Computed values

Compound  Symmetry  Method  Computed onset above band gap [eV]  Onset of direct absorption at 10 per μm [eV]  Direct absorption at 589 nm [per μm]  Efficiency of an ideal solar cell 0.5 μm thick by direct absorption [%]
Rb₄VSe₄  P4₂/nmc  r2SCAN+rVV10 shifted to the HSE06 gap  0.06  3.09  0.66  12.7
C₁₇H₁₁Cl₂N₃O  P1̄  r2SCAN+rVV10 shifted to the HSE06 gap  0.08  3.19  0.00  2.8
alpha-TiNBr  Pmmn  r2SCAN+rVV10 shifted to the HSE06 gap  0.00  3.13  5.9  30.4
iseite (Mn₂Mo₃O₈)  -  r2SCAN+U shifted to the HSE06 gap  0.07  2.98  0.00  8.8
chalcopyrite CdSnP2  I-42d  r2SCAN+rVV10 shifted to the HSE06 gap  0.12  2.33  6.5  29.4
K₆CdTe₄  P6₃mc  r2SCAN+rVV10 shifted to the HSE06 gap  0.14  3.55  0.00  12.0
Rb₂MoF₆  P3̄m1  r2SCAN+U shifted to the HSE06 gap  3.23  5.53  0.00  1.4
Tl2LaAcSe4  P2/m  r2SCAN+rVV10 shifted to the HSE06 gap  0.76  3.58  0.00  5.0